A neutral In-site vacancy (V_In) (5-fold site) in BaAuIn3 (I4mm) (25-atom cell, from the pure elements) was studied in r²SCAN+D4, where its defect formation energy equals 1.44 eV.
Within PBEsol, Fe-site Ru (Ru_Fe) in Mg2Fe3P (R-3m) (1 in 12) (remark: not the ground state) is found to have a substitution energy of 0.00 eV.